First-principles data

compound & space group & system & method & remark & principal ⁷³Ge hyperfine value (smallest in size) [MHz] & principal ⁷³Ge hyperfine value (middle in size) [MHz] & principal ⁷³Ge hyperfine value (largest in size) [MHz] \\
\hline
zinc-blende Si$_{0.5}$Ge$_{0.5}$ & F-43m & V$_\text{Ge}$-V$_\text{Si}$ pair, an ordered alloy, charge -2, spin 1, about Cs symmetry, nucleus: Ge with 3 Si at 2.41 to 2.44 Å, 3.41 Å from the atom with the most spin & HSE06 & the isotropic part lacks core polarization & -109 & -110 & -126 \\